At the level of a mean-field microkinetic model on RPBE//rev-vdW-DF2 (worse than guessing on published processes), thermal ALD of Mo on Mo(110) from MoO2(acac)2, then AlH3(N(CH3)3) (doses: 10 Pa for 2 s then 100 Pa for 10 s, with 5 s purges, acac: acetylacetonate) (remark: this model missed its lab check; the model has no sink for the precursor's carbon, so any that stays limits growth; saturation is unsure, as dense layers rebuild the surface; the cycles deposit an excess of the co-reactant's metal, with solid Al2O3 favoured; the co-reactant alone keeps depositing its own metal) shows a net Mo growth per cycle at 400 °C of 0.0080 atoms/nm².